compound & case & theory & remark & result \\
\hline
Ti at the Σ3 (111)[1-10] symmetric tilt grain boundary in bcc W & replacing W, 5.75 solute atoms per nm² & r2SCAN + Landauer transport & this method missed its lab check on pure metals' clean boundaries; the solute hardly binds there; the solute's site lies off the boundary plane; the functionals differ widely on the added resistance; may not be converged & specific resistance added to the clean boundary's 0.13 fΩ m²; specific resistance 1.60 fΩ m²; mean electron reflection probability 57.5 %; Landauer conductance per area 0.3590 ×10¹⁵ S/m² \\
interstitial F at the asymmetric 52.2° grain boundary (3 -4 0)/(2 -11 10) (Σ75) in bcc Mo & site ranked 92 of 129 from the most stable by a learned potential, 0.67 solute atoms per nm² & r2SCAN + Landauer transport & this method missed its lab check on pure metals' clean boundaries & specific resistance added to the clean boundary's 0.076 fΩ m²; specific resistance 1.02 fΩ m²; mean electron reflection probability (incident from the (3 -4 0) grain) 54.9 %; mean electron reflection probability (incident from the (2 -11 10) grain) 54.2 %; Landauer conductance per area 0.5349 ×10¹⁵ S/m² \\
Co substituting for Al at the Σ3 (112)[1-10] symmetric tilt grain boundary in L12 Al3Sc & 0.61 solute atoms per nm² & LDA + Landauer transport & the same calculation in r2SCAN missed its lab check on pure metals' clean boundaries; what a magnetic solute adds depends strongly on the functional; the functionals differ on the solute's moment; may not be converged; its magnetic state is unsure & specific resistance added to the clean boundary's 0.21 fΩ m²; specific resistance 1.94 fΩ m²; mean electron reflection probability 52.2 %; Landauer conductance per area 0.2690 ×10¹⁵ S/m² \\
Ru at the Σ13 (320)[001] symmetric tilt grain boundary in fcc Cu & substituting for Cu, 4.34 solute atoms per nm² & LDA + Landauer transport & the same calculation in r2SCAN missed its lab check on pure metals' clean boundaries; what a magnetic solute adds depends strongly on the functional; the functionals differ on the solute's moment; may not be converged; its magnetic state is unsure & specific resistance added to the clean boundary's 0.469 fΩ m²; specific resistance 0.583 fΩ m²; mean electron reflection probability 40.6 %; Landauer conductance per area 0.6957 ×10¹⁵ S/m² \\
F at the Σ7(321)[-111] symmetric tilt GB in fcc Ir & replacing Ir, 1.21 solute atoms per nm² & r2SCAN + Landauer transport & this method missed its lab check on pure metals' clean boundaries; may not be converged & specific resistance added to the clean boundary's 0.014 fΩ m²; specific resistance 0.769 fΩ m²; mean electron reflection probability 60.6 %; Landauer conductance per area 0.7887 ×10¹⁵ S/m² \\
θ-CuAl2 (112)[1-10] STGB containing Ta substituted for Al & areal solute density 1.21 atoms/nm² & LAK + Landauer transport & the same calculation in r2SCAN missed its lab check on pure metals' clean boundaries; may include another fault beside the boundary; a lower structure may exist; may not be converged & specific resistance added to the clean boundary's 0.308 fΩ m²; specific resistance 0.920 fΩ m²; mean electron reflection probability 47.3 %; Landauer conductance per area 0.5136 ×10¹⁵ S/m² \\
Mn on the Ni site at the (111) twin boundary in MnP-type NiSi & areal solute density 0.88 atoms/nm² & r2SCAN + Landauer transport & this method missed its lab check on pure metals' clean boundaries; what a magnetic solute adds depends strongly on the functional; may not be converged & specific resistance added to the clean boundary's 0.070 fΩ m²; specific resistance 1.62 fΩ m²; mean electron reflection probability 49.8 %; Landauer conductance per area 0.3071 ×10¹⁵ S/m² \\
Mn substituted on the Co site at the CoSi2 (fluorite) Σ3 (112)[1-10] symmetric tilt boundary & areal solute density 2.89 atoms/nm² & PBEsol + Landauer transport & the same calculation in r2SCAN missed its lab check on pure metals' clean boundaries; the solute changed the boundary's structure; what a magnetic solute adds depends strongly on the functional; may not be converged & specific resistance added to the clean boundary's 0.56 fΩ m²; specific resistance 2.17 fΩ m²; mean electron reflection probability 63.9 %; Landauer conductance per area 0.2950 ×10¹⁵ S/m² \\
H at the Σ = 9 (114)[1-10] symmetric tilt grain boundary in fcc Rh & at interstitial sites, 3.26 atoms nm⁻² of solute & r2SCAN + Landauer transport & this method missed its lab check on pure metals' clean boundaries; may not be converged; the boundary changed form in its last relaxation & specific resistance added to the clean boundary's 0.031 fΩ m²; specific resistance 0.440 fΩ m²; mean electron reflection probability 51.0 %; Landauer conductance per area 1.159 ×10¹⁵ S/m² \\
F at the (11-24)[1-100] symmetric tilt grain boundary in hcp Ru & substituting for Ru, 1.55 solute atoms per nm² & PBEsol + Landauer transport & the same calculation in r2SCAN missed its lab check on pure metals' clean boundaries; may not be converged & specific resistance added to the clean boundary's 0.032 fΩ m²; specific resistance 0.773 fΩ m²; mean electron reflection probability 57.6 %; Landauer conductance per area 0.7447 ×10¹⁵ S/m² \\